Simulation summary

TiSi3O8 (space group C2/m, No. 12)
functional: r2SCAN meta-GGA
bulk modulus: 290 GPa

lithium aluminum selenide (space group P-4m2, No. 115)
functional: PET-MAD-S 1.6 (machine-learned potential)
bulk modulus: 42 GPa